[DD-PBE0 on HSE06 geometries] monoclinic HfO2 (space group P21/c), S on O's site next to W on Hf's site, charge 0, spin 1, on the O site with 3 Hf at a mean 2.08 Å, about C1 symmetry, nucleus: Hf with 7 O at 2.04 to 2.26 Å, 3.35 Å from the atom with the most spin: local spin population from Voronoi analysis = 0.005 electrons
[DD-PBE0 on HSE06 geometries] 4H-SiC, S atom occupying a C lattice site adjacent to a Ga atom occupying a Si lattice site (S_C–Ga_Si), 4H polytype, charge 0, spin 1/2, on the hexagonal site of C and the hexagonal site of Si, about C1 symmetry, nucleus: Si with 4 C at 1.87 to 1.89 Å, 3.1 Å from the atom with the most spin (remark: may not be the lowest state of this charge; the cell is far too small for this state; sensitive to the k-mesh): local spin population from Voronoi analysis = 0.016 electrons
[HSE06 hybrid DFT] diamond cubic Si, interstitial Na adjacent to substitutional Au (Na_i–Au_Si), charge -1, spin 1/2, about C1 symmetry, nucleus: Au with 4 Si at 2.33 to 2.50 Å and 1 Na at 2.57 Å, part of the defect, 2.5 Å from the atom with the most spin: local spin population from Voronoi analysis = 0.188 electrons, PAW-sphere p spin population of the atom = 0.064 electrons, atomic d spin population ρd (PAW sphere) = 0.066 electrons